Calculated properties

compound  space group  system  functional  remark  result
fluorinated anatase TiO<sub>2</sub>(101) carrying 10.3 F/nm²  -  top Ti atom (originally bonded to 4 O and 2 F) carrying 3 hfac (the surface has 3 F fewer), 1.16 nm² cell  r²SCAN+rVV10  a state may be metastable; crowded by its periodic images  atomic charge of Ti from Bader analysis 2.41 e; total net charge on the ligands (Bader) -1.64 e; displacement of the Ti atom away from the surface 2.62 Å; minimum bond length of the Ti atom to the surface 1.83 Å; number of surface bonds retained by the Ti atom 1
ordered Hf<sub>0.5</sub>Zr<sub>0.5</sub>O<sub>2</sub>  P2<sub>1</sub>, No. 4  Ti-on-Hf substitution (Ti<sub>Hf</sub>), an ordered alloy  r²SCAN  -  Bader charge on Ti for defect charge state q = +2 2.34 e; Bader charge on Ti for defect charge state q = 0 2.36 e; Bader charge on Ti for defect charge state q = -1 2.06 e; Bader charge on Ti for defect charge state q = -2 1.74 e